A C atom (in C12H30N4W; bonded to N and 3 C; C-N 1.51 Å, C-C 1.53 to 1.54 Å) of reacted W(NtBu)2(NMe2)2 (turned into C12H31N4OW (with OH from the slab, on Hf and O)) on hydroxylated monoclinic HfO2(-111), with 2.3 terminal OH and 2.3 bridging OH per nm² (coverage 0.57 per nm²) was studied in r²SCAN ΔSCF on r²SCAN+rVV10 geometries (remark: not checked against measurements; other products may be lower), where its core-level C 1s binding-energy shift (relative to C bonded to N and 3 C in gaseous W(NtBu)2(NMe2)2) equals -0.43 eV, its initial-state part of the C 1s shift (relative to C bonded to N and 3 C in gaseous W(NtBu)2(NMe2)2) equals 0.58 eV and its final-state (screening) part of the C 1s shift (relative to C bonded to N and 3 C in gaseous W(NtBu)2(NMe2)2) equals -1.01 eV.

Within PBEsol ΔSCF on r²SCAN+rVV10 geometries, a C atom (in a molecule with no bond to the surface; bonded to 3 H and C) of intact adsorbed BuPO3H2 on silylated SiO₂ (α-cristobalite, (101) face) with 2.4 –OSi(CH₃)₃ and 2.4 residual OH per nm² (at a coverage of 0.61/nm²) (remark: not checked against measurements; one of several forms of this termination) is found to have a core-level C 1s binding-energy shift (relative to C bonded to 3 H and C in gaseous BuPO3H2) of -0.60 eV.

A C atom (in C2H3O2; bonded to 2 O and C) of reacted acetic acid (split into C2H3O2 (on Al) and H (on O)) on bare, unpassivated amorphous Al₂O₃ (at a coverage of 0.90/nm²) was studied in r²SCAN ΔSCF on r²SCAN+rVV10 geometries (remark: not checked against measurements; one small patch, and a learned potential made the glass; other products may be lower; less sure, as electrons probably drifted into a level that the hole pulls down), where its C 1s core-level shift with respect to C bound to 2 O and another C in gaseous AcOH equals -0.69 eV and its ΔBE_final-state(C 1s) vs. C bonded to 2 O and C in AcOH(g) equals -1.17 eV.